1. Sr2Pd4CuGe3 [P-4m2, tetragonal]: HSE density of states within about 0.4 eV of the Fermi level 0.436 states/eV per atom
2. ilmenite lithium metaniobate, lithium-site iron, 1 in 8: r²SCAN (remark: doubtful: the run may have ended in a false, metastable or unconverged electronic or spin state) calculated widest gap near the Fermi level 1.661 eV, calculated gap between filled and empty levels 0.000 eV [experiment: undoped LiNbO3 (ferroelectric, R3c): optical gap 3.78 eV (direct, optical absorption)]